Within transition-state theory on ωB97M-V//r2SCAN+rVV10, (ethylcyclopentadienyl)(pyrrolyl)ruthenium adsorbed on methylated a-SiO$_2$ (SiOCH model) with 2.8 Si-CH$_3$ and 1.4 OH per nm² (1.45 nm² cell) (remark: not checked against measurements; one patch of a glass that a learned potential made; the slab may have a lower form) is found to have an activation energy for molecular desorption from the Arrhenius equation at 250 °C of 0.98 eV, a log10(k$_{des}$/s⁻¹) for molecular desorption at 150 °C of 6.7, a log10(k$_{des}$/s⁻¹) for molecular desorption at 250 °C of 8.9, a log10(k$_{des}$/s⁻¹) for molecular desorption at 350 °C of 10.4 and a log10(k$_{des}$/s⁻¹) for molecular desorption at 450 °C of 11.5.